DFT results

Compound	Symmetry	System	Theory	Lowest optical phonon at the zone centre (negative if imaginary) [cm⁻¹]
SnO2	P63mc	+3% biaxial strain in the (0001) plane	PBE+D3(BJ)	51.32